r2SCAN+rVV10 predicts that a shorted capacitor of polar (Pca21) Hf0.5Zr0.5O2 (001) on Ti-ended TiN(111) and under RuAl(110) (8 cation planes thick, ordered alloy, rock-salt TiN and CsCl-type RuAl strained to fit the film, abrupt single-domain model, polarization counted from cubic fluorite, polarized toward the top interface, at the interface that the polarization points away from) (remark: not checked against measurements) has a density of atomic contacts across the interface between film-side Hf and electrode-side Ti of 13.9 per nm², a minimum d(Hf–Ti) across the interface (film Hf, electrode Ti) of 2.96 Å and an interatomic distance averaged over Hf(film)···Ti(electrode) contacts of 3.48 Å.